First-principles data

strontium indium lead chloride (SrIn2PbCl6) (R3) / PBEsol / formation energy -1.41 eV/atom
sodium barium arsenide (Na4BaAs2) (R-3m) / PBEsol+D3(BJ) / formation energy -0.62 eV/atom
Al3Ga2PSb4 (R3m) / PBEsol+D3(BJ) / formation energy -0.09 eV/atom
barium strontium gold phosphide (BaSrAu2P2) (Imm2) / HSE06 (remark: doubtful: it includes the strain energy of another functional's geometry) / formation energy -0.96 eV/atom
La6InSn3 (Pmm2) / r²SCAN (remark: doubtful: it relaxed to a cell whose proportions differ from the given one's by over 8%) / formation energy -0.72 eV/atom
thallium sodium silver selenide (TlNaAg2Se2) (P-3m1) / r²SCAN / formation energy -0.51 eV/atom
AlAsIn3N3 (P3m1) / rMS-RPBEl / formation energy 0.05 eV/atom
intermetallic TaNb2Mo5 (I4/mmm) / LDA / formation energy -0.13 eV/atom
Cu2MgS2Se2Si (C2) / r²SCAN / formation energy -0.75 eV/atom
Pt5AlGa (P4/mmm) / LDA / formation energy -0.54 eV/atom
francium sodium iodide (Fr2Na3I5) (C2/m) / HSE06 / formation energy -1.54 eV/atom
Ba2CuO2F2 (I4/mmm) / r²SCAN / formation energy -2.84 eV/atom